First-principles data

[DFT (PBE)] gamma-Si3N4 [Fd-3m]: calculated smallest direct gap = 3.381 eV [experiment: band gap = 4.8 eV (c (cubic))]
[PW91] CaCdSSe [Pmm2]: calculated smallest direct gap = 1.750 eV
[PBE0] ordered Ge0.75Si0.25 [P-6m2], -1% [0001] uniaxial strain: calculated smallest direct gap = 1.326 eV
[DFT-LDA] half-Heusler ScNiBi: calculated smallest direct gap = 1.101 eV